crystal	space group	system	theory	remark	quadrupole coupling eQVzz/h of ¹¹⁵In [MHz]	net spin on the atom (in its Voronoi cell) [electrons]
bixbyite indium oxide	Ia3̄	nitrogen-nitrogen pair (N_O–N_O), charge +1, spin 1/2, about C2 symmetry, nucleus: In with 5 O at 2.17 to 2.20 Å and 1 N at 2.28 Å, 2.28 Å from the atom with the most spin, mean of 2 alike	r²SCAN on HSE06 geometries	-	113	0.002
IGZO	P2/m	substitutional sulfur on the oxygen site, Ga and Zn ordered in rows, charge +1, spin 1/2, on the O site with 2 Ga and 2 Zn at a mean 2.03 Å, about Cs symmetry, nucleus: In with 6 O at 2.12 to 2.26 Å, 3.38 Å from the atom with the most spin	r²SCAN on HSE06 geometries	this charge is never the stable one	160	-0.002